First-principles data

compound	symmetry	case	theory	remark	result
monoclinic ordered Hf$_{0.5}$Zr$_{0.5}$O$_2$	Pc	-0.8% uniaxial strain along [001]	DFT (PBEsol)	-	energy relative to the unstrained cell 0.762 meV/atom; uniaxial stress, positive in tension -2.547 GPa
tetragonal Sn$_5$MgO$_6$	P4mm	+2.4% biaxial strain in the (001) plane, other dimensions held	MACE-MPA-0+D3(BJ) (machine-learned potential)	-	energy relative to the unstrained cell 10.86 meV/atom; mean in-plane stress, positive in tension 3.820 GPa
cubic BZO	-	+3% biaxial strain in the (001) plane	AM05	-	energy relative to the unstrained cell 25.99 meV/atom; mean in-plane stress, positive in tension 8.945 GPa
CuPt-ordered InGaSb2	R3m	+2% uniaxial strain along [11-20]	DFT (r2SCAN)	doubtful: it includes the strain energy of another functional's geometry	energy relative to the unstrained cell 1.347 meV/atom
tetragonal BTO	P4mm	-2% biaxial strain in the (001) plane	CHGNet 0.3.0+D3(BJ) (machine-learned potential)	-	energy relative to the unstrained cell 8.768 meV/atom; mean in-plane stress, positive in tension -5.362 GPa
InGaS2	-	sheet, +0.5% uniaxial strain along a shortest lattice vector	CHGNet 0.3.0 (machine-learned potential)	-	energy relative to the unstrained cell 0.068 meV/atom; uniaxial stress, positive in tension 0.147 N/m
hexagonal zinc(II) selenide	-	+1% biaxial strain in the (0001) plane	DFT (PBEsol)	-	energy relative to the unstrained cell 1.605 meV/atom; mean in-plane stress, positive in tension 1.271 GPa
pyrolusite (manganese dioxide)	-	+2.4% biaxial strain in the (001) plane	MACE-MPA-0 (machine-learned potential)	-	energy relative to the unstrained cell 8.345 meV/atom; mean in-plane stress, positive in tension 5.383 GPa
orthorhombic silicon dioxide	C222$_1$	-2% biaxial strain in the (001) plane	non-SCC DFTB (tight binding)	-	energy relative to the unstrained cell 2.479 meV/atom; mean in-plane stress, positive in tension -1.434 GPa
hexagonal HgKSb	P6$_3$/mmc	-1.5% uniaxial strain along [1-100]	PET-OMAD-S (machine-learned potential)	-	energy relative to the unstrained cell 1.641 meV/atom; uniaxial stress, positive in tension -1.024 GPa
trigonal ordered W$_{0.5}$Mo$_{0.5}$N	P3m1	-3% biaxial strain in the (0001) plane	PET-MAD-S 1.6 (machine-learned potential)	-	energy relative to the unstrained cell 12.64 meV/atom; mean in-plane stress, positive in tension -6.212 GPa
MoNi	P4/mmm	+1.6% biaxial strain in the (001) plane	MACE-MPA-0 (machine-learned potential)	-	energy relative to the unstrained cell 6.660 meV/atom; mean in-plane stress, positive in tension 4.876 GPa
monoclinic ordered GeS$_{0.25}$Se$_{1.75}$	C2	+0.5% biaxial strain in the (010) plane	PET-OMat-S+D3(BJ) (machine-learned potential)	doubtful: it relaxed to a cell whose proportions differ from the given one's by over 8%	energy relative to the unstrained cell 0.230 meV/atom; mean in-plane stress, positive in tension 0.276 GPa
orthorhombic Sn$_8$PtPd	C222	-1.5% uniaxial strain along [100]	PET-MAD-S 1.6 (machine-learned potential)	-	energy relative to the unstrained cell 1.120 meV/atom; uniaxial stress, positive in tension -1.004 GPa
trigonal WSeTe	P3m1	-1.2% biaxial strain in the (0001) plane	PBE+rVV10L	-	energy relative to the unstrained cell 4.173 meV/atom; mean in-plane stress, positive in tension -2.388 GPa
tetragonal Ba$_6$SiGeO$_{10}$	I$\bar{4}$2m	+1% biaxial strain in the (110) plane, other dimensions held	MACE-MPA-0 (machine-learned potential)	-	energy relative to the unstrained cell 1.749 meV/atom; mean in-plane stress, positive in tension 1.526 GPa